We ran SevenNet-l3i5 (machine-learned potential) on Si3GeS4 (C2) (remark: doubtful: it includes the strain energy of another functional's geometry) and found that its excess enthalpy over a mechanical mixture of Imma SiS and Imma GeS is 1.595 meV/atom.